{"compound": "reaction SiHCl₃(a) → SiHCl₂(a) + Cl(a) on PtSi(011), Si termination, b < a < c axis convention", "method": "r2SCAN+rVV10//rev-vdW-DF2", "remark": "the same calculation in rev-vdW-DF2 missed its lab check; the saddle is mainly another motion than the bond's breaking", "activation barrier from the adsorbed reactant [eV]": 0.49, "energy of the transition state relative to the gas-phase reactant [eV]": 0.07}
{"compound": "amorphous MoO3 with 4.1 OH per nm² (a model of molybdenum's native oxide)", "system": "reaction O-H* + MoOCl4 → O-MoCl4(OH)*, 1.46 nm² cell", "method": "HSE06-D3(BJ)//r2SCAN+rVV10", "remark": "r2SCAN+rVV10 missed its lab check on barriers; from a constrained structure, not a true saddle; one patch of a glass that a learned potential made", "activation barrier (from the adsorbed state) [eV]": 1.45, "transition-state energy (relative to the separated reactants) [eV]": 0.47}
{"compound": "non-crystalline In-Zn oxide of metal composition In:Zn = 1:5", "system": "Zn atom (bonded to 4 O at 2.00 to 2.05 Å), defect-free, quenched sample 1", "method": "r2SCAN", "remark": "such values missed their lab check; a learned potential made the glass", "quadrupole coupling C_Q of ⁶⁷Zn [MHz]": -14.8, "field-gradient asymmetry η": 0.40}
{"compound": "amorphous In-Ga-Zn-O (In:Ga:Zn = 2:1:3)", "system": "O atom (bonded to 2 In and 2 Zn; 3.05 Å from the defect) at an O vacancy (charge 0; the missing O was bonded to 2 In, 1 Ga and 1 Zn; nearest metals Ga at 1.7 Å, In at 2.1 Å, In at 2.4 Å, Zn at 2.7 Å and Zn at 2.9 Å)", "method": "HSE06 on r2SCAN geometries", "remark": "such values missed their lab check; a learned potential made the glass; it may ionize in a larger cell; the sign means little, as η is near 1", "quadrupole coupling C_Q of ¹⁷O [MHz]": -3.36}
{"compound": "ordered Sc₀.₁₂₅Al₀.₈₇₅N", "space_group": "No. 8", "system": "Fe_Sc center, an ordered alloy", "method": "HSE06", "remark": "this method missed its lab check", "lowest stable charge [e]": -1}
{"compound": "a-SiO₂ (4.1 OH/nm²)", "system": "reaction [C2H3O2]* + AlMe3 → Me* + [C2H3O2]AlMe2 (AlMe3 = trimethylaluminium) at a full inhibitor layer of acetic acid (bound by AcOH + OH* → C2H3O2* + H2O; 3.4 per nm²), 1.45 nm² cell", "method": "optB88-vdW//r2SCAN+rVV10", "remark": "not checked against measurements; from a constrained structure, not a true saddle; one patch of a glass that a learned potential made; the slab has a lower form", "transition-state energy (relative to the separated reactants) [eV]": -0.10, "activation barrier (from the adsorbed state) [eV]": 1.14}
{"compound": "elementary step SiH₂Cl* → SiHCl* + H* on Si-terminated MoSi₂(101̄1) (hexagonal phase)", "method": "harmonic transition-state theory on RPBE//rev-vdW-DF2", "remark": "a pose with a barely broken bond is lower; no saddle, as the path falls straight to the products", "log10 of the forward rate constant in s⁻¹ (200 °C)": 12.4, "log10 of the forward rate constant in s⁻¹ (300 °C)": 12.3, "log10 of the forward rate constant in s⁻¹ (400 °C)": 12.3}
{"compound": "reaction Al(dmap)(CH3)* → Al(dmap)* + CH3* on Ni(111)", "system": "dmap: 1-dimethylamino-2-propoxide", "method": "harmonic transition-state theory on rev-vdW-DF2", "remark": "this method missed its lab check on barriers", "log10 of the forward rate constant in s⁻¹ (200 °C)": 9.2, "log10 of the forward rate constant in s⁻¹ (300 °C)": 9.8, "log10 of the forward rate constant in s⁻¹ (400 °C)": 10.2, "log10 of the backward rate constant in s⁻¹ (300 °C, per site at unit coverages)": 7.0}
{"compound": "hafnon (HfSiO₄)", "system": "Ti_Hf center, in its lowest form at each charge", "method": "r2SCAN", "remark": "the supercell may bias an open shell's anisotropy; not checked against measurements", "lowest principal value of the elastic dipole (positive if it expands the crystal) (charge -1, Fermi level at the valence band top) [eV]": -0.9, "middle principal value of the elastic dipole (positive if it expands the crystal) (charge -1, Fermi level at the valence band top) [eV]": -0.8, "highest principal value of the elastic dipole (positive if it expands the crystal) (charge -1, Fermi level at the valence band top) [eV]": -0.8}
{"compound": "amorphous HfO2 with 6.7 OH per nm²", "system": "dichlorobis(cyclopentadienyl)hafnium adsorbed on a full inhibitor layer of butanethiol (bound by BuSH + OH* → C4H9S* + H2O; 3.3 per nm²), less one molecule per cell,, 1.19 nm² cell, gas at 10 Pa", "method": "transition-state theory on r2SCAN+rVV10", "remark": "not checked against measurements; one patch of a glass that a learned potential made; with estimated vibrations", "log10 of the equilibrium fractional coverage by the intact molecule, ignoring reactions (250 °C)": -6.6}
{"compound": "CH₃CCCCH₃* → CH₃CCCCH₂* + H* on Mo(110)", "method": "harmonic transition-state theory on r2SCAN+rVV10//rev-vdW-DF2", "remark": "the same calculation in rev-vdW-DF2 missed its lab check on barriers", "log10 of the forward rate constant in s⁻¹ (200 °C)": 7.5, "log10 of the forward rate constant in s⁻¹ (300 °C)": 8.5, "log10 of the forward rate constant in s⁻¹ (400 °C)": 9.1, "log10 of the backward rate constant in s⁻¹ (300 °C, per site at unit coverages)": 6.2}
{"compound": "non-crystalline In-Ga oxide of metal composition In:Ga = 1:2", "system": "In atom (neighbours O at 2.11, 2.16, 2.19, 2.19, 2.20 and 2.27 Å; nearest metal Ga at 3.12 Å; 2.08 Å from the defect) at an O vacancy (charge +2; the missing O was bonded to 2 In and 2 Ga; nearest metals In at 2.1 Å, Ga at 2.4 Å, Ga at 2.5 Å, In at 2.5 Å and Ga at 3.6 Å)", "method": "LAK on r2SCAN geometries", "remark": "such values missed their lab check, which had only other elements; a learned potential made the glass", "quadrupole coupling C_Q of ¹¹⁵In [MHz]": 124, "field-gradient asymmetry η": 0.85}
{"compound": "SiMe3Cl adsorbed on a free monolayer of h-BN", "system": "coverage 0.74 per nm², intact", "method": "r2SCAN+rVV10", "deformation energy of the surface [eV]": 0.00, "deformation energy of the adsorbate [eV]": 0.00, "interaction energy of the deformed adsorbate and surface [eV]": -0.34, "nonlocal dispersion term of the adsorption energy [eV]": -0.24}
{"compound": "4H-SiC", "space_group": "P63mc", "system": "interstitial C, in its lowest form at each charge", "method": "r2SCAN", "remark": "not checked against measurements", "transition level above valence band (+2/+1) [eV]": 0.59, "pressure coefficient of the transition level's height above the valence band (+2/+1) [meV/GPa]": 4, "pressure coefficient of the transition level's depth below the conduction band (+2/+1) [meV/GPa]": -2}
{"compound": "Al₃Sc", "space_group": "No. 221", "system": "cobalt diffusing by the vacancy mechanism, on Al's site, paired with a vacancy of Al", "method": "r2SCAN", "Bader charge of Co (in the lowest state) [e]": -1.03, "magnetic moment of Co (in the lowest state) [μB]": 1.55, "relaxation volume (in the lowest state) [Å³]": -5.8, "shortest Co-Al distance (in the lowest state) [Å]": 2.73, "shortest Co-Sc distance (in the lowest state) [Å]": 2.85}
{"compound": "TiAlN₂", "space_group": "No. 141", "system": "Na_Ti center, an ordered alloy", "method": "RPBE on r2SCAN geometries", "remark": "not checked against measurements", "solution energy (against bulk Na and bulk Ti) [eV]": 2.72}
{"compound": "aqueous-phase [Zn(C₂H₃O₂)(OH)(H₂O)₃]", "system": "trigonal bipyramidal, singlet, ligand bound by 1 carboxyl O; ligand, in any protonation state: acetate", "method": "ωB97M-V/SMD//B3LYP-D4 with no outer waters", "intrinsic atomic orbital charge on Zn [e]": 1.54, "intrinsic atomic orbital charge on the acetate ligand [e]": -0.78, "mean intrinsic atomic orbital charge per water ligand [e]": 0.02, "intrinsic atomic orbital charge on the hydroxide ligand [e]": -0.83, "intrinsic atomic orbital charge on the most positive H [e]": 0.428}
{"compound": "Pt", "space_group": "No. 225", "system": "bound vacancy–carbon pair, C next to 5 Pt, including the vacancy's formation, C taken from CH4 with release of H2", "method": "r2SCAN+rVV10 on rescaled r2SCAN geometries", "remark": "not checked against measurements; run without spin, though r2SCAN would give the crystal moments", "solution energy (without zero-point energy) [eV]": 3.47, "solution energy (with zero-point energy from r2SCAN) [eV]": 2.91}
{"compound": "coincidence interface of Si-terminated CoSi2(111) with bcc Ta(110)", "system": "matched at 5:8 surface cells, rotated by 24.7°, Ta strained by 0.5% and -1.5%", "method": "r2SCAN", "remark": "not checked against measurements; an idealized interface", "work of cleaving inside the CoSi2, leaving its interfacial layer attached [J/m²]": 3.05}
{"compound": "gas-phase dissociative electron attachment e⁻ + HfCpMe3 → HfMe3⁻ + Cp", "method": "r2SCAN-D4//ωB97X-D3(BJ)", "remark": "not checked against measurements", "thermochemical threshold energy at 0 K [eV]": 4.13}
{"compound": "gaseous SiCl(NH2)2", "system": "name: diamidochlorosilicon", "method": "binary-encounter-Bethe (BEB) theory on Hartree-Fock orbitals with an ωB97M-V threshold", "remark": "not checked against measurements", "total electron-impact ionization cross section at 8 eV [Å²]": 0.0476, "total electron-impact ionization cross section at 10 eV [Å²]": 0.346, "total electron-impact ionization cross section at 12 eV [Å²]": 0.690, "total electron-impact ionization cross section at 15 eV [Å²]": 1.93, "total electron-impact ionization cross section at 20 eV [Å²]": 4.31, "total electron-impact ionization cross section at 30 eV [Å²]": 7.79}
{"compound": "rock-salt LuTe", "space_group": "No. 225", "system": "r2SCAN structure", "method": "HSE06", "remark": "without dispersion, so weakly bound layers or chains may lie too far apart; the lattice has imaginary phonons at 295 K in one or more functionals", "ballistic conductance per area (across the (001) plane) [×10¹⁵ S/m²]": 0.593, "ballistic conductance per area (across the (110) plane) [×10¹⁵ S/m²]": 0.666, "ballistic conductance per area (across the (111) plane) [×10¹⁵ S/m²]": 0.697}
{"compound": "zinc-blende AlAs", "space_group": "No. 216", "system": "Sb_Al center, neutral", "method": "PBEsol (partly with r2SCAN force constants) + T-matrix and Boltzmann transport", "remark": "the same calculation in r2SCAN missed its lab check; from a small supercell, whose images affect the defect strongly", "lattice thermal conductivity at 300 K (1e17 defects/cm³) [W/(m K)]": 69.7, "lattice thermal conductivity at 300 K (1e18 defects/cm³) [W/(m K)]": 64.3, "lattice thermal conductivity at 300 K (1e19 defects/cm³) [W/(m K)]": 46.6, "lattice thermal conductivity at 300 K (1e20 defects/cm³) [W/(m K)]": 20.6, "lattice thermal conductivity at 300 K (1e21 defects/cm³) [W/(m K)]": 6.00}
{"compound": "clean wurtzite ZnO(101̄0) surface", "system": "reaction HfCl4 → HfCl3* + Cl* (dissociative adsorption), 1.34 nm² cell", "method": "transition-state theory on RPBE//r2SCAN+rVV10", "remark": "r2SCAN+rVV10 missed its lab check on barriers", "log10 of the rate constant of crossing the barrier in s⁻¹ (from the adsorbed state, 100 °C)": 9.2, "log10 of the rate constant of crossing the barrier in s⁻¹ (from the adsorbed state, 200 °C)": 10.0, "log10 of the rate constant of crossing the barrier in s⁻¹ (from the adsorbed state, 300 °C)": 10.5, "log10 of the rate constant of crossing the barrier in s⁻¹ (from the adsorbed state, 400 °C)": 10.9}
{"compound": "wurtzite GaN", "system": "Si_Ga center, charge +1, atom: Ga with 4 N at 1.94 to 2.01 Å, 3.2 Å from the defect", "method": "HSE06 ΔSCF on r2SCAN geometries", "remark": "such values missed their lab check, which had only other elements", "core-level Ga 2p binding-energy shift (relative to the perfect crystal) [eV]": 0.54}
{"compound": "initially clean m-ZrO₂(1̄11) after O → 2 Br exchange at 6.8 O sites per nm²", "system": "reaction O(surface) + 2 HBr(g) → 2 Br(surface) + H2O(g), 1.33 nm² cell", "method": "r2SCAN+rVV10", "remark": "not checked against measurements; a rebuilt layer, which a real surface needn't reach", "mean reaction energy (from zero up to this coverage) [eV]": -0.74, "mean reaction energy (from 5.3 per nm² up to this coverage) [eV]": 0.33}
{"compound": "SiO₂/GaN system (polar GaN orientations)", "system": "mean line of the regular O atoms inside the amorphous SiO2 in a stack", "method": "PBEsol on HSE06 geometries", "remark": "one small model of the interface", "standard deviation over atoms of the initial-state O 1s shift [eV]": 0.16}
{"compound": "the intermediate in the aqueous oxidation of the Si-P bond of SiH2(OH)-PH2 (a cluster model of phosphorus-doped silicon) by HO2⁻", "system": "3 further explicit waters, etchant at 1 mol/L, multistep oxidation; at this point: adduct", "method": "B3LYP-D4/C-PCM", "Si-P distance (bond to the leaving group) [Å]": 2.429}
{"compound": "amorphous In-Ga-Zn oxide (In:Ga:Zn = 1:1:4)", "system": "Ga atom (with a share of the trapped electrons; neighbours O at 1.86, 1.88 and 1.93 Å; nearest metal Zn at 2.65 Å; 1.47 Å from the defect) at an O vacancy (charge 0; the missing O was bonded to 1 Ga and 2 Zn; nearest metals Ga at 1.5 Å, Zn at 1.7 Å, Zn at 1.7 Å, Zn at 3.4 Å and Zn at 3.4 Å)", "method": "HSE06 ΔSCF on r2SCAN geometries", "remark": "not checked against measurements; a learned potential made the glass", "core-level Ga 2p binding-energy shift (relative to its element's mean in the defect-free film) [eV]": 0.00}
{"compound": "IrAl", "space_group": "No. 221", "system": "unsupported Ø 0.59 nm nanowire with [100] axial orientation, made, 6 atoms per repeat, as Al3Ir3", "method": "RPBE on rescaled r2SCAN geometries", "remark": "functionals differ widely on its moments; its moments gain little, and may vanish with more k-points", "largest atomic magnetic moment [μB]": 0.26, "lowest atomic magnetic moment (negative if opposed to the largest) [μB]": -0.01, "net sum of the atomic magnetic moments (per 6-atom cell) [μB]": 0.56}
{"compound": "amorphous In-Ga-Zn-O (In:Ga:Zn = 5:1:3)", "system": "O atom (bonded to 2 In and 1 Zn; 3.18 Å from the defect) at interstitial H (charge -1; as a hydroxyl; nearest metals Zn at 2.6 Å, In at 2.8 Å, In at 2.9 Å, In at 3.1 Å and In at 3.1 Å)", "method": "r2SCAN", "remark": "not checked against measurements; a learned potential made the glass; metals trap two of the electrons, and in HSE06 such forms are almost never as stable as charge +1; includes a lasting rearrangement of the glass; without the cell's charged background, about 0.2 eV higher per unit of positive charge; with the core hole its sign may differ", "initial-state O 1s binding-energy shift (relative to its element's mean in the defect-free film) [eV]": -0.59, "initial-state O 1s binding-energy shift (relative to the same atom without the defect) [eV]": -0.03}
{"compound": "clean TiN(100) surface", "system": "1,3-dimethylimidazol-2-ylidene adsorbed, 1.16 nm² cell, gas at 10 Pa", "method": "transition-state theory on optB88-vdW//r2SCAN+rVV10", "remark": "not checked against measurements", "log10 of the equilibrium fractional coverage by the intact molecule, ignoring reactions (250 °C)": -0.2}